Compound	System	Method	Remark	Interlayer spacing between cation layers 1 and 2 (numbered from the surface, averaged over both faces) [Å]
unsupported 2-cation-layer HfO2 (111) slab cleaved from the monoclinic P21/c phase	pristine surfaces, 2D lattice optimized, areas of the initial as-cut cell	r²SCAN+rVV10	not checked against measurements; the film left that phase as it relaxed, and what it became depends on the search	3.050